{"compound": "TaVTi2Se8", "space_group": "P-1", "method": "optB88-vdW", "calculated band-gap energy [eV]": 0.0}